DFT results

compound & symmetry & method & result \\
\hline
Sc2Ag2CeS6 & C2/m, no. 12 & r²SCAN shifted to the HSE06 gap & principal refractive index at 589 nm (axis nearly normal to the ab plane) 2.94; refractive index for 589 nm light polarised at an angle of 7° to the a-axis 3.19; refractive index along the b axis at 589 nm 3.23 \\
ThSrTl2Cl8 & Pmmm, no. 47 & r²SCAN+rVV10 shifted to the HSE06 gap & refractive index along the a axis at 589 nm 1.90; refractive index along the b axis at 589 nm 1.96; refractive index for 589 nm light polarised parallel to the c-axis 1.93 \\
VAl2Br8 & C2/m, no. 12 & r²SCAN+U+rVV10 shifted to the HSE06 gap & refractive index along the b axis at 589 nm 1.81; refractive index for 589 nm light polarised at an angle of 39° to the a-axis 1.86; principal refractive index at 589 nm (axis inclined 36° to c) 1.87 \\
Ca3SF3 & R-3, no. 148 & r²SCAN shifted to the HSE06 gap & n(E ⊥ c) at 589 nm 2.51; refractive index for 589 nm light polarised parallel to the c-axis 3.06 \\
Sr(IO3)2 & P-1 & r²SCAN shifted to the HSE06 gap & n (λ = 589 nm, E ⊥ ac) 1.90; refractive index for 589 nm light polarised at an angle of 6° to the a-axis 1.98; principal refractive index at 589 nm (axis nearly normal to the ab plane) 2.01 \\
C10H17NO6 & P21 & r²SCAN+rVV10 shifted to the HSE06 gap & refractive index for 589 nm light polarised at an angle of 29° to the a-axis 1.59; refractive index along the b axis at 589 nm 1.61; principal refractive index at 589 nm (axis inclined 39° to c) 1.63 \\
C16H10CdN4O4S2 & P-1, no. 2 & r²SCAN+rVV10 shifted to the HSE06 gap & refractive index for 589 nm light polarised at an angle of 52° to the a-axis 1.65; refractive index for 589 nm light polarised at an angle of 48° to the a-axis 1.99; principal refractive index at 589 nm (axis inclined 41° to c) 2.30 \\
SmCeLi2Se4 & P2/m, no. 10 & r²SCAN shifted to the HSE06 gap & index of refraction for 589 nm light polarized perpendicular to the bc-plane 2.34; refractive index along the b axis at 589 nm 2.45; refractive index for 589 nm light polarised parallel to the c-axis 2.45 \\